Calculated properties

Compound & Case & Theory & Remark & Result \\
\hline
the aqueous cleavage of the Ge-Cl bond of Ge(OH)3-Cl by water & 3 further explicit waters, in pure water, associative path & LC-ωPBE-D3(BJ)/SMD//B3LYP-D4 & this method missed its lab check & G$_{rel}$ of the reactant complex (RC) at 25 °C, with the infinitely separated reactants set to zero 14.2 kJ/mol; ΔG of TS1 for Ge-O bond formation at 25 °C with respect to the separate reactants 27.8 kJ/mol; Gibbs energy change from the separated reactants to the first intermediate (adduct) at 25 °C 10.2 kJ/mol; Gibbs free energy of the second intermediate (adduct) relative to the separated reactants at 25 °C 26.8 kJ/mol; G$_{rel}$ of the 3rd TS (Ge-Cl bond-breaking step, T = 25 °C, zero at isolated reactants) 32.6 kJ/mol; G(product complex) − G(separated reactants) at 25 °C 13.1 kJ/mol \\
the aqueous cleavage of the Si-Si bond of SiH2(OH)-Si(SiH3)2GeH3 (a cluster model of SiGe) by F⁻ & 3 further explicit waters, etchant at 1 mol/L, associative path & PBE0-D3(BJ)/SMD//B3LYP-D4 & this method missed its lab check & G$_{rel}$ of the reactant complex (RC) at 25 °C, with the infinitely separated reactants set to zero 15.0 kJ/mol; ΔG of TS1 for Si-F bond formation at 25 °C with respect to the separate reactants 41.2 kJ/mol; Gibbs energy change from the separated reactants to the first intermediate (adduct) at 25 °C 37.1 kJ/mol; ΔG(separated reactants → Int2) at 25 °C, with the bond cleaved and a new substituent on the central atom 20.5 kJ/mol; Gibbs free energy of TS3 (H transfer) relative to the separated reactants at 25 °C 29.2 kJ/mol; G(product complex) − G(separated reactants) at 25 °C -28.8 kJ/mol \\
the aqueous oxidation of the Ge-Ge bond of GeH(GeH3)2-GeH3 (a cluster model of germanium) by peracetic acid & 3 further explicit waters, etchant at 1 mol/L, one-step oxidation & ωB97M-V/SMD//B3LYP-D4 & this method missed its lab check & G$_{rel}$ of the reactant complex (RC) at 25 °C, with the infinitely separated reactants set to zero 22.0 kJ/mol; G(product complex) − G(separated reactants) at 25 °C -324.4 kJ/mol \\
aqueous Si(OSiH$_{3}$)$_{2}$(OCH$_{3}$)-OSiH$_{3}$ + OH⁻ reaction (Si–O cleavage, SiO$_{2}$ cluster model) & plus 3 explicit H2O, etchant conc. 1 M, proceeding associatively & ωB97M-V/C-PCM//B3LYP-D4 & this method missed its lab check & G$_{rel}$ of the reactant complex (RC) at 25 °C, with the infinitely separated reactants set to zero 41.1 kJ/mol; ΔG of TS1 for Si-O bond formation at 25 °C with respect to the separate reactants 51.2 kJ/mol; Gibbs free energy of the intermediate (adduct) relative to the separated reactants at 25 °C -3.2 kJ/mol; ΔG$_{TS2}$ relative to the free reactants (Si-O breaking, T = 25 °C) 24.6 kJ/mol; G(product complex) − G(separated reactants) at 25 °C -13.3 kJ/mol \\
the aqueous cleavage of the Si-O bond of Si(OH)3-OSiH3 (a cluster model of SiO2) by HO2⁻ (keeping its O-O bond) & 3 further explicit waters, etchant at 1 mol/L, associative path & ωB97M-V/C-PCM//B3LYP-D4 & this method missed its lab check & G$_{rel}$ of the reactant complex (RC) at 25 °C, with the infinitely separated reactants set to zero -22.3 kJ/mol; ΔG of TS1 for Si-O bond formation at 25 °C with respect to the separate reactants 13.2 kJ/mol; Gibbs free energy of the intermediate (adduct) relative to the separated reactants at 25 °C -4.7 kJ/mol; ΔG$_{TS2}$ relative to the free reactants (Si-O breaking, T = 25 °C) 37.8 kJ/mol; G(product complex) − G(separated reactants) at 25 °C -3.5 kJ/mol \\
aqueous cleavage of the Si-H bond of Si(SiH3)3-H (a cluster model of silicon) by water (helped by F⁻) & plus 3 explicit H2O, etchant conc. 1 M, proceeding associatively & ωB97M-V/C-PCM//B3LYP-D4 & this method missed its lab check & G$_{rel}$ of the reactant complex (RC) at 25 °C, with the infinitely separated reactants set to zero 33.9 kJ/mol; free energy of activation from the separated reactants to the first transition state at 25 °C (Si–O bond formation with 2 hydrogen transfers) 103.2 kJ/mol; Gibbs free energy of the intermediate (adduct) relative to the separated reactants at 25 °C 97.6 kJ/mol; Gibbs free energy ΔG at 25 °C of the second transition state, in which the Si–H bond breaks and hydrogen is transferred, referenced to infinitely separated reactants 126.3 kJ/mol; G(product complex) − G(separated reactants) at 25 °C -18.6 kJ/mol \\
aqueous cleavage of the B-O bond of B(OH)2-OSi(OH)3 (a cluster model of borosilicate glass) by HF with H3PO4 & extra explicit H2O: 3, etchant: 1 mol/L, preassociated, mechanism: associative & PBE0-D3(BJ)/SMD//B3LYP-D4 & this method missed its lab check & G$_{rel}$ of the reactant complex (RC) at 25 °C, with the infinitely separated reactants set to zero 14.8 kJ/mol; ΔG of TS1 for B-F bond formation at 25 °C with respect to the separate reactants 38.1 kJ/mol; Gibbs energy change from the separated reactants to the first intermediate (adduct) at 25 °C 14.6 kJ/mol; ΔG‡(TS2, H transfer) measured from the separated reactants at 25 °C 22.3 kJ/mol; Gibbs free energy of the second intermediate (adduct) relative to the separated reactants at 25 °C 26.5 kJ/mol; G$_{rel}$ of the 3rd TS (B-O bond-breaking step, T = 25 °C, zero at isolated reactants) 46.6 kJ/mol \\
breaking of the Si-O bond in a cluster model of SiO$_{2}$, Si(OSiH$_{3}$)(OH)$_{2}$-OSiH$_{3}$, on reaction with F⁻ in the aqueous phase & plus 3 explicit H2O, etchant conc. 1 M, proceeding associatively & ωB97M-V/C-PCM//B3LYP-D4 & this method missed its lab check & G$_{rel}$ of the reactant complex (RC) at 25 °C, with the infinitely separated reactants set to zero 12.3 kJ/mol; ΔG of TS1 for Si-F bond formation at 25 °C with respect to the separate reactants 34.0 kJ/mol; Gibbs free energy of the intermediate (adduct) relative to the separated reactants at 25 °C 22.3 kJ/mol; ΔG$_{TS2}$ relative to the free reactants (Si-O breaking, T = 25 °C) 56.3 kJ/mol; G(product complex) − G(separated reactants) at 25 °C 31.7 kJ/mol \\
aqueous Si–N cleavage of the Si(NH$_{2}$)$_{3}$-NH$_{2}$ cluster model of SiN_x with water as the reactant and HF as the promoter & plus 3 explicit H2O, etchant conc. 1 M, proceeding associatively & r2SCAN-D4/SMD//B3LYP-D4 & this method missed its lab check & G$_{rel}$ of the reactant complex (RC) at 25 °C, with the infinitely separated reactants set to zero -9.7 kJ/mol; ΔG of TS1 for Si-O bond formation at 25 °C with respect to the separate reactants 15.4 kJ/mol; Gibbs energy change from the separated reactants to the first intermediate (adduct) at 25 °C -17.6 kJ/mol; Gibbs free energy of the second intermediate (adduct) relative to the separated reactants at 25 °C -16.2 kJ/mol; relative Gibbs energy of TS2 (2 H transfers, 25 °C, separated reactants = 0) -7.1 kJ/mol; G$_{rel}$ of the 3rd intermediate (adduct, T = 25 °C, zero at isolated reactants) -17.7 kJ/mol \\
H$_{3}$PO$_{4}$-assisted hydrolysis of the Si–O bond in the silicon oxynitride cluster model Si(NH$_{2}$)$_{3}$-OSiH$_{3}$ in aqueous solution & plus 3 explicit H2O, etchant conc. 1 M, proceeding associatively & ωB97M-V/SMD//B3LYP-D4 & this method missed its lab check & G$_{rel}$ of the reactant complex (RC) at 25 °C, with the infinitely separated reactants set to zero -8.9 kJ/mol; ΔG of TS1 for Si-O bond formation at 25 °C with respect to the separate reactants 15.4 kJ/mol; Gibbs energy change from the separated reactants to the first intermediate (adduct) at 25 °C -3.1 kJ/mol; ΔG‡(TS2, H transfer) measured from the separated reactants at 25 °C 7.1 kJ/mol; Gibbs free energy of the second intermediate (adduct) relative to the separated reactants at 25 °C 6.1 kJ/mol; G$_{rel}$ of the 3rd intermediate (adduct, T = 25 °C, zero at isolated reactants) -59.5 kJ/mol \\
Si-Si bond-breaking attack of HF$_{2}$⁻(aq) on the Si(SiH$_{3}$)$_{2}$F-SiH$_{3}$ cluster model of silicon & plus 3 explicit H2O, etchant conc. 1 M, proceeding associatively & LC-ωPBE-D3(BJ)/SMD//B3LYP-D4 & this method missed its lab check & G$_{rel}$ of the reactant complex (RC) at 25 °C, with the infinitely separated reactants set to zero 20.4 kJ/mol; Gibbs free energy of the intermediate (adduct) relative to the separated reactants at 25 °C 20.3 kJ/mol; Gibbs energy of the second transition state relative to the separated reactants (Si-F forms, Si-Si breaks and 2 H transfers, 25 °C) 96.1 kJ/mol; G(product complex) − G(separated reactants) at 25 °C -85.4 kJ/mol \\
SiH(SiH$_{3}$)$_{2}$-Br + H2O (aqueous Si-Br cleavage assisted by HF, cluster model of halogen-etched Si) & plus 3 explicit H2O, etchant conc. 1 M, proceeding associatively & ωB97M-V/SMD//B3LYP-D4 & this method missed its lab check & G$_{rel}$ of the reactant complex (RC) at 25 °C, with the infinitely separated reactants set to zero 29.2 kJ/mol; Gibbs free energy of the intermediate (adduct) relative to the separated reactants at 25 °C 20.5 kJ/mol; Gibbs free energy of TS2 (Si–Br bond cleavage with 2 H transfers) relative to the separated reactants at 25 °C 22.5 kJ/mol; G(product complex) − G(separated reactants) at 25 °C 7.9 kJ/mol \\
aqueous cleavage of the Si-Si bond of SiH-Si at a corner of a ten-atom cage cut from silicon and capped with H, as on a (111) face (a cluster model of silicon) by HF & plus 3 explicit H2O, etchant conc. 1 M, proceeding associatively & PBE0-D3(BJ)/SMD//B3LYP-D4 & this method missed its lab check & G$_{rel}$ of the reactant complex (RC) at 25 °C, with the infinitely separated reactants set to zero 25.6 kJ/mol; free energy of activation from the separated reactants to the first transition state at 25 °C (Si–F bond formation with 2 hydrogen transfers) 85.6 kJ/mol; free-energy change at 25 °C on going from the separated reactants to the second transition state (in which Si–Si breaks and H is transferred) 133.2 kJ/mol; G(product complex) − G(separated reactants) at 25 °C 10.2 kJ/mol \\
aqueous Sn(OH)$_{3}$-OSn(OH)$_{3}$ + OH⁻ reaction (Sn–O cleavage, SnO$_{2}$ cluster model) & with 6 extra water molecules treated explicitly, 1 mol L⁻¹ etchant, via hydrolysis & ωB97M-V/C-PCM//B3LYP-D4 & this method missed its lab check; includes the metal's uptake of water; the metal may hold too few waters; forms with a further bridge, which can be much lower, were left out & G$_{rel}$ of the reactant complex (RC) at 25 °C, with the infinitely separated reactants set to zero -180.5 kJ/mol; G(product complex) − G(separated reactants) at 25 °C -139.2 kJ/mol \\
aqueous-phase Si–O bond scission in the SiO$_{2}$ model cluster Si(OH)F$_{2}$-OSiH$_{3}$ by H2O with the assistance of ethylenediamine (EDA) & plus 3 explicit H2O, etchant conc. 1 M, proceeding associatively & ωB97M-V/C-PCM//B3LYP-D4 & this method missed its lab check & G$_{rel}$ of the reactant complex (RC) at 25 °C, with the infinitely separated reactants set to zero -14.9 kJ/mol; Gibbs energy of activation for TS1 measured from the separated reactants (Si-O formation and H transfer, 25 °C) 17.2 kJ/mol; Gibbs free energy of the intermediate (adduct) relative to the separated reactants at 25 °C -2.8 kJ/mol; ΔG$_{TS2}$ relative to the free reactants (Si-O breaking, T = 25 °C) 21.3 kJ/mol; G(product complex) − G(separated reactants) at 25 °C -7.4 kJ/mol \\
aqueous cleavage of the Si-Si bond of SiH-Si at a corner of a ten-atom cage cut from silicon and capped with H, as on a (111) face (a cluster model of silicon) by water & associative pathway in pure water, 3 extra explicit H2O & LC-ωPBE-D3(BJ)/SMD//B3LYP-D4 & this method missed its lab check & G$_{rel}$ of the reactant complex (RC) at 25 °C, with the infinitely separated reactants set to zero 19.9 kJ/mol; Gibbs energy change from the separated reactants to the first intermediate (adduct) at 25 °C 125.9 kJ/mol; free energy of the Si–Si cleavage transition state TS2 at 25 °C relative to the reactants at infinite separation 151.5 kJ/mol; ΔG(separated reactants → Int2) at 25 °C, with the bond cleaved and a new substituent on the central atom 150.0 kJ/mol; G(product complex) − G(separated reactants) at 25 °C -6.0 kJ/mol \\
Ge–O scission in GeH$_{3}$-OH by HF$_{2}$⁻(aq) & plus 3 explicit H2O, etchant conc. 1 M, proceeding associatively & LC-ωPBE-D3(BJ)/SMD//B3LYP-D4 & this method missed its lab check & G$_{rel}$ of the reactant complex (RC) at 25 °C, with the infinitely separated reactants set to zero 21.8 kJ/mol; Gibbs free energy of the intermediate (adduct) relative to the separated reactants at 25 °C 25.3 kJ/mol; G(product complex) − G(separated reactants) at 25 °C 14.4 kJ/mol \\
the aqueous cleavage of the Si-C bond of SiF3-CH2SiH3 (a cluster model of SiC or SiCO) by HF2⁻ & 3 further explicit waters, etchant at 1 mol/L, associative path & LC-ωPBE-D3(BJ)/SMD//B3LYP-D4 & this method missed its lab check & G$_{rel}$ of the reactant complex (RC) at 25 °C, with the infinitely separated reactants set to zero 30.0 kJ/mol; ΔG of TS1 for Si-F bond formation at 25 °C with respect to the separate reactants 36.9 kJ/mol; Gibbs energy change from the separated reactants to the first intermediate (adduct) at 25 °C 6.5 kJ/mol; ΔG‡ of TS2 (Si–F bond making with H transfer, 25 °C) measured from the separated reactants 36.8 kJ/mol; Gibbs free energy of the second intermediate (adduct) relative to the separated reactants at 25 °C 29.7 kJ/mol; Gibbs energy of the third transition state relative to the separated reactants (Si-C breaks and 3 H transfers, 25 °C) 111.4 kJ/mol \\
F⁻-induced Si–C bond rupture in Si(OH)$_{3}$-CH$_{2}$SiH$_{3}$ (a molecular model of SiC or SiCO) in aqueous media & plus 3 explicit H2O, etchant conc. 1 M, proceeding associatively & ωB97M-V/C-PCM//B3LYP-D4 & this method missed its lab check & G$_{rel}$ of the reactant complex (RC) at 25 °C, with the infinitely separated reactants set to zero 5.6 kJ/mol; Gibbs free energy of the intermediate (adduct) relative to the separated reactants at 25 °C 34.4 kJ/mol; ΔG(isolated reactants → transition state 2) for Si–C cleavage accompanied by H transfer at 25 °C 125.6 kJ/mol; G(product complex) − G(separated reactants) at 25 °C -55.5 kJ/mol \\
aqueous cleavage of the Si-O bond of Si(CH3)3-OSiH3 (a cluster model of a low-k organosilicate) by water (helped by H2PO4⁻) & 3 extra explicit H2O, [etchant] = 1 M, direct route, no adduct & ωB97M-V/SMD//B3LYP-D4 & this method missed its lab check & G$_{rel}$ of the reactant complex (RC) at 25 °C, with the infinitely separated reactants set to zero 18.8 kJ/mol; free-energy barrier from the separated reactants for forming one Si–O bond and cleaving another Si–O bond with 4 hydrogen transfers at 25 °C 128.6 kJ/mol; G(product complex) − G(separated reactants) at 25 °C 32.1 kJ/mol \\
aqueous-phase oxidation of GaCl$_{2}$(H$_{2}$O)-PH$_{2}$ (a model cluster for GaP) with Br$_{2}$ at the Ga-P bond & with 3 extra water molecules treated explicitly, 1 mol L⁻¹ etchant, oxidation via a multistep mechanism & ωB97M-V/SMD//B3LYP-D4 & this method missed its lab check; includes the metal's uptake of water; the metal may hold too few waters & G$_{rel}$ of the reactant complex (RC) at 25 °C, with the infinitely separated reactants set to zero 0.4 kJ/mol; Gibbs energy of the first transition state relative to the separated reactants (P-Br forms and Br-Br breaks, 25 °C) 37.1 kJ/mol; Gibbs energy of the intermediate relative to the separated reactants (with the bond whole and no new group other than water on the metal after the oxidant has split, 25 °C) -144.7 kJ/mol; G(product complex) − G(separated reactants) at 25 °C -231.9 kJ/mol \\
aqueous cleavage of the Si-N bond of Si(OSi(OH)3)(OH)2-NHSiH3 (a cluster model of nitride with silica on it) by water (helped by H3PO4) & plus 3 explicit H2O, etchant conc. 1 M, proceeding associatively & ωB97M-V/C-PCM//B3LYP-D4 & this method missed its lab check & G$_{rel}$ of the reactant complex (RC) at 25 °C, with the infinitely separated reactants set to zero 14.0 kJ/mol; ΔG of TS1 for Si-O bond formation at 25 °C with respect to the separate reactants 37.7 kJ/mol; Gibbs free energy of the intermediate (adduct) relative to the separated reactants at 25 °C 22.4 kJ/mol; Gibbs energy of the Si–N cleavage/H-transfer transition state TS2 at 25 °C relative to the reactants at infinite separation 33.9 kJ/mol; G(product complex) − G(separated reactants) at 25 °C -42.1 kJ/mol \\
reaction of H$_{2}$SO$_{4}$ with Si(OSiH$_{3}$)(OH)$_{2}$–OSiH$_{3}$ (model compound for SiO$_{2}$) that cleaves the Si–O linkage in aqueous solution & extra explicit H2O: 3, etchant: 1 mol/L, preassociated, mechanism: associative & LC-ωPBE-D3(BJ)/SMD//B3LYP-D4 & this method missed its lab check & G$_{rel}$ of the reactant complex (RC) at 25 °C, with the infinitely separated reactants set to zero 14.3 kJ/mol; free energy of activation from the separated reactants to the first transition state at 25 °C (Si–O bond formation with 2 hydrogen transfers) 69.1 kJ/mol; Gibbs free energy of the intermediate (adduct) relative to the separated reactants at 25 °C 64.2 kJ/mol; ΔG$_{TS2}$ relative to the free reactants (Si-O breaking, T = 25 °C) 72.1 kJ/mol; G(product complex) − G(separated reactants) at 25 °C 37.4 kJ/mol \\
the aqueous cleavage of the Si-O bond of Si(NHSiH3)(OSiH3)(OH)-OSiH3 (a cluster model of silicon oxynitride) by HF & 3 further explicit waters, etchant at 1 mol/L, associative path & PBE0-D3(BJ)/SMD//B3LYP-D4 & this method missed its lab check & G$_{rel}$ of the reactant complex (RC) at 25 °C, with the infinitely separated reactants set to zero 22.3 kJ/mol; ΔG of TS1 for Si-F bond formation at 25 °C with respect to the separate reactants 57.3 kJ/mol; Gibbs energy change from the separated reactants to the first intermediate (adduct) at 25 °C 49.3 kJ/mol; Gibbs free energy of the second intermediate (adduct) relative to the separated reactants at 25 °C 45.8 kJ/mol; G$_{rel}$ of the 3rd intermediate (adduct, T = 25 °C, zero at isolated reactants) 45.6 kJ/mol; G(product complex) − G(separated reactants) at 25 °C 16.3 kJ/mol \\